Calculated properties

Crystal & System & Method & Remark & Result \\
\hline
clean bixbyite In$_{2}$O$_{3}$(111) surface & etch step HCl(g) → Cl (on 2 In) + H (on 1 O) (HCl splitting its H-Cl bond, starting over In and O), lateral cell size: 1.78 nm² & HSE06-D3(BJ)//r²SCAN+rVV10 & - & calculated band gap of the thin slab before the reaction step, including surface states 2.35 eV; energy of the highest occupied state of the initial slab, referenced to vacuum -7.22 eV; position of the slab's lowest empty level prior to reaction, with the vacuum level set to zero -4.87 eV; calculated post-reaction thin-slab bandgap (products adsorbed, surface states included) 2.38 eV \\
unsupported orthorhombic SnO$_{2}$(110) film (α-PbO$_{2}$ type, Pbcn, 5 cation layers) & indexing cell: 4.7 × 5.7 × 5.2 Å, adsorbates: none & r²SCAN+rVV10 & not checked against measurements & average Bader charge on the cations of cation plane 1, counting inwards from the surface (mean of the two sides) 2.52 e; average Bader charge on the cations of cation plane 2, counting inwards from the surface (mean of the two sides) 2.60 e; average Bader charge on the cations of cation plane 3, counting inwards from the surface (mean of the two sides) 2.60 e \\
gas-phase dissociative ionization e⁻ + Si(NHMe) → Si + NHMe⁺ (rearranged) + 2 e⁻ & - & PBE0-D3(BJ)//ωB97X-D3(BJ) & not checked against measurements & reaction threshold energy from thermochemistry at 0 K 10.20 eV \\
atomic O adsorbed on Ru(0001), with a full layer of H in fcc hollows & coverage 0.99 per nm² & vdW-DF2 & at best metastable, as a reacted form is lower in r2SCAN+rVV10; a bond of the surface opens & d$_{min}$(O_ads-Ru_surf) 2.02 Å \\
O dangling bond (backed by one Si) near the interface of SiO2 on the polar faces of 4H-SiC & 3.3 Å into the amorphous SiO2 from interface 1, the Si face, (0001), of 4H-SiC against SiO2, total charge 0, reaction: O-H + H′2 → O-H′ + HH′ & hybrid DFT (HSE06) & one path at one site in one model; this method missed its lab check & forward reaction barrier 3.13 eV; back-reaction barrier, E$_{b}$,rev 3.19 eV; reaction energy -0.06 eV \\
amorphous InGaZnO4 & O atom (bonded to 2 In, 1 Ga and 1 Zn; 3.75 Å from the defect) at an O vacancy (charge +2; the missing O was bonded to 1 Ga and 3 Zn; nearest metals Zn at 2.1 Å, Zn at 2.6 Å, Zn at 2.7 Å, Ga at 2.9 Å and In at 3.5 Å) & DFT (r2SCAN) & such values missed their lab check; a learned potential made the glass & ¹⁷O quadrupole coupling constant (C_Q) 3.03 MHz; asymmetry parameter of the nuclear quadrupole interaction 0.19 \\
a-Si$_{2}$N$_{2}$O & reaction Si-N + H2O → Si-OH + H-N of one molecule with one Si-N bond, in the product formed at one 1.88 Å bond chosen for its low-lying saddle point, between the attacked Si (bonded to 4 N) and the leaving N (bonded to 3 Si, at 89° and 156° to the bond) & r²SCAN+rVV10 & a learned potential made the glass & attacked-Si Bader charge 3.11 e; Bader charge q(N) of the leaving atom -2.04 e; partial charge (Bader) on the molecule's O -1.45 e; Bader charge on the transferred H atom 0.49 e \\
a-WO$_{3}$ surface (4.1 OH nm⁻²) representing the native oxide of tungsten & reaction Hf(OtBu)4 → Hf(OtBu)3* + OtBu* (Hf(OtBu)4 = tetrakis(tert-butoxo)hafnium), cell footprint 1.46 nm², gas pressure set to 10 Pa & transition-state theory on optB88-vdW//r²SCAN+rVV10 & r2SCAN+rVV10 missed its lab check on sticking probabilities; a higher saddle may lie on the way; one patch of a glass that a learned potential made; the product can fall back, so it assumes a further step that takes 1 s; with estimated vibrations & log10 of the site-normalised net rate (s⁻¹) at 150 °C, parallel reactions not considered 0.7; log10 of the site-normalised net rate (s⁻¹) at 250 °C, parallel reactions not considered -0.5; log10 of the site-normalised net rate (s⁻¹) at 350 °C, parallel reactions not considered -3.4; log10 of the site-normalised net rate (s⁻¹) at 450 °C, parallel reactions not considered -5.5 \\